Simulation summary

Compound & Case & Functional & Remark & Y 3d core-level shift relative to the same site in the perfect crystal [eV] & ΔE_B(Y 3d) relative to the perfect-crystal Y site average [eV] & Initial-state term of ΔE_B(Y 3d) (defective minus perfect crystal, same site) [eV] & Core-hole screening component of the yttrium 3d XPS chemical shift vs. the same crystallographic site in the defect-free crystal [eV] \\
\hline
C-type Y2O3 & Zr_Y-H_i, charge 0, on the Y site with 6 O at 2.28 Å, atom: Y with 6 O at 2.23 to 2.43 Å and 1 H at 2.28 Å, 2.3 Å from the defect & r2SCAN ΔSCF & such values missed their lab check, which had only other elements & 0.05 & 0.02 & 0.12 & -0.07 \\